rev-vdW-DF2 predicts that Ni in place of one Mo atom 0.6 Å below the Si-terminated Mo3Si(110) surface has a vertical position of Ni above the clean surface's outermost atoms of -0.72 Å, a displacement Δr of Ni from its nominal lattice site of 0.32 Å, a nearest-neighbor Ni–Si distance of 2.51 Å, a nearest-neighbor Ni–Mo distance of 2.60 Å, a Bader charge of the nickel atom of -0.16 e and a maximum host-atom displacement of 0.08 Å.
RPBE on r2SCAN+rVV10 geometries gives a lone Hf atom on free-standing graphene with a triangular tetravacancy (central C and its three neighbours missing) singly H-terminated at its 6 rim sites (remark: the same calculation in r2SCAN+rVV10 missed its lab check; a lower state that displaces an atom of the sheet isn't counted) a maximum binding energy over all sites, relative to the free atom (positive = bound) of 2.57 eV and an energy change from an adatom on the pristine sheet to the most stable site of -1.69 eV.